formula, theory, remark, κ_AF(300 K) [W/(m·K)], thermal diffusivity at 300 K [mm²/s]
amorphous C56B44 at 2.501 g/cm³, r2SCAN+rVV10, a learned potential made the glass; this method failed its lab check; its conductivities tend to be low, 1.85, 0.801
amorphous 57.5Bi2O3·19.5Ta2O5·23WO3, r2SCAN+rVV10, a learned potential made the glass; this method failed its lab check; its conductivities tend to be low, 0.512, 0.246
a-(SnO2)0.626(ZnO)0.257(In2O3)0.117, r2SCAN+rVV10, a learned potential made the glass; this method failed its lab check; its conductivities tend to be low, 0.781, 0.314
a-(HfO2)0.53(TiO2)0.25(SiO2)0.22, r2SCAN+rVV10, a learned potential made the glass; this method failed its lab check; its conductivities tend to be low, 0.773, 0.321
amorphous Ta88Sc12 oxide, r2SCAN+rVV10, a learned potential made the glass; this method failed its lab check; its conductivities tend to be low, 0.700, 0.312
amorphous Ta71Hf29 oxide, r2SCAN+rVV10, a learned potential made the glass; this method failed its lab check; its conductivities tend to be low, 0.708, 0.309
amorphous 56.2Al2O3·43.8SiO2, r2SCAN+rVV10, a learned potential made the glass; this method failed its lab check; its conductivities tend to be low, 1.28, 0.562
amorphous 66.7HfO2·33.3Sc2O3, r2SCAN+rVV10, a learned potential made the glass; this method failed its lab check; its conductivities tend to be low, 0.917, 0.356
amorphous Zn49Zr28Ga16Sn7 oxide, r2SCAN+rVV10, a learned potential made the glass; this method failed its lab check; its conductivities tend to be low, 0.900, 0.340
amorphous Al71Mg29 oxide, r2SCAN+rVV10, a learned potential made the glass; this method failed its lab check; its conductivities tend to be low, 1.53, 0.605
amorphous 39.9Al2O3·60.1CaO, r2SCAN+rVV10, a learned potential made the glass; this method failed its lab check; its conductivities tend to be low, 1.08, 0.484
a-(Al2O3)0.87(La2O3)0.13, r2SCAN+rVV10, a learned potential made the glass; this method failed its lab check; its conductivities tend to be low, 1.20, 0.510
amorphous Si65Y27Al8 oxynitride with 20% N, r2SCAN+rVV10, a learned potential made the glass; this method failed its lab check; its conductivities tend to be low, 0.853, 0.417
a-As30Te26Se20S24, r2SCAN+rVV10, a learned potential made the glass; this method failed its lab check; its conductivities tend to be low, 0.140, 0.107
amorphous Si78C22 at 2.515 g/cm³, r2SCAN+rVV10, a learned potential made the glass; this method failed its lab check; its conductivities tend to be low, 0.765, 0.414
a-Ge29Te7S64, r2SCAN+rVV10, a learned potential made the glass; this method failed its lab check; its conductivities tend to be low, 0.190, 0.149
amorphous Ga12Te88, r2SCAN+rVV10, a learned potential made the glass; this method failed its lab check; its conductivities tend to be low, 0.134, 0.118
a-Bi40O60 (at.%), r2SCAN+rVV10, a learned potential made the glass; this method failed its lab check; its conductivities tend to be low, 0.456, 0.242
amorphous As24Sb21Ge9Se46, r2SCAN+rVV10, a learned potential made the glass; this method failed its lab check; its conductivities tend to be low, 0.145, 0.109
amorphous Zr45Hf36Mg19 oxide, r2SCAN+rVV10, a learned potential made the glass; this method failed its lab check; its conductivities tend to be low, 0.921, 0.358
a-Ge30Te22Se48, r2SCAN+rVV10, a learned potential made the glass; this method failed its lab check; its conductivities tend to be low, 0.132, 0.106
a-Ge32Te30S38, r2SCAN+rVV10, a learned potential made the glass; this method failed its lab check; its conductivities tend to be low, 0.150, 0.118
a-Sb53Te26Se21, r2SCAN+rVV10, a learned potential made the glass; this method failed its lab check; its conductivities tend to be low, 0.167, 0.136
a-Ge35As5Se60, r2SCAN+rVV10, a learned potential made the glass; this method failed its lab check; its conductivities tend to be low, 0.163, 0.123